| Formula | Symmetry | Theory | Result |
|---|---|---|---|
| In4AsN2P | Cm, no. 8 | DFT-r2SCAN | density ρ 5.938 g cm⁻³; nearest-neighbor distance averaged over all atoms 2.293 Å; unit cell dimension a 14.23 Å; b lattice parameter 3.897 Å; unit-cell edge length c 6.721 Å; conventional-cell β 117.1 ° |
| CaCu2SiSe2Te2 | C2, no. 5 | DFT-HSE06 | density ρ 4.830 g cm⁻³; nearest-neighbor distance averaged over all atoms 2.482 Å; unit cell dimension a 9.274 Å; b lattice parameter 9.618 Å; unit-cell edge length c 6.240 Å; conventional-cell β 131.3 ° |
| Pb3MgSe4 | P4/mmm | DFT-r2SCAN | density ρ 7.218 g cm⁻³; nearest-neighbor distance averaged over all atoms 2.872 Å; unit cell dimension a 4.293 Å; unit-cell edge length c 12.01 Å; mean distance between the magnesium site and the 6 closest atoms 2.936 Å |
| CuBO2 | C2/c, no. 15 | HSE06+D3 | density ρ 4.049 g cm⁻³; nearest-neighbor distance averaged over all atoms 1.576 Å; unit cell dimension a 5.714 Å; b lattice parameter 8.155 Å; unit-cell edge length c 4.040 Å; conventional-cell β 112.1 ° |
| MoRhCu4 | F-43m, no. 216 | DFT-r2SCAN | density ρ 10.16 g cm⁻³; nearest-neighbor distance averaged over all atoms 2.490 Å; unit cell dimension a 6.665 Å; mean distance between the molybdenum site and the 16 closest atoms 2.794 Å |
| Li2AuInCl6 | R3, no. 146 | DFT-r2SCAN | density ρ 4.051 g cm⁻³; nearest-neighbor distance averaged over all atoms 2.484 Å; unit cell dimension a 6.522 Å; unit-cell edge length c 17.97 Å; mean distance between the gold site and the 6 closest atoms 3.064 Å |
| Mg6TeS4Se | Cm | DFT-r2SCAN | density ρ 2.679 g cm⁻³; nearest-neighbor distance averaged over all atoms 2.490 Å; unit cell dimension a 7.178 Å; b lattice parameter 12.47 Å; unit-cell edge length c 6.657 Å; conventional-cell β 90.01 ° |
| MgCd2Zn3Te6 | P3m1 | DFT-r2SCAN | density ρ 5.303 g cm⁻³; nearest-neighbor distance averaged over all atoms 2.709 Å; unit cell dimension a 4.460 Å; unit-cell edge length c 22.01 Å; mean distance between the tellurium site and the 4 closest atoms 2.740 Å |
| Zr2FeZn3 | R-3m, no. 166 | DFT-PBEsol | density ρ 7.794 g cm⁻³; nearest-neighbor distance averaged over all atoms 2.672 Å; unit cell dimension a 5.069 Å; unit-cell edge length c 12.48 Å; mean distance between the iron site and the 6 closest atoms 2.543 Å |
| NbRuC | P3m1, no. 156 | DFT-r2SCAN | density ρ 8.858 g cm⁻³; nearest-neighbor distance averaged over all atoms 2.093 Å; unit cell dimension a 3.151 Å; unit-cell edge length c 4.492 Å; mean distance between the ruthenium site and the 3 closest atoms 2.040 Å |
| SrLaAg2Si2 | P-3m1, no. 164 | DFT-r2SCAN | density ρ 5.648 g cm⁻³; nearest-neighbor distance averaged over all atoms 2.800 Å; unit cell dimension a 4.402 Å; unit-cell edge length c 8.732 Å; mean distance between the silicon site and the 3 closest atoms 2.544 Å |
| MgCd4ZnSe6 | P3m1 | DFT-r2SCAN | density ρ 5.118 g cm⁻³; nearest-neighbor distance averaged over all atoms 2.585 Å; unit cell dimension a 4.256 Å; unit-cell edge length c 20.96 Å; mean distance between the selenium site and the 4 closest atoms 2.612 Å |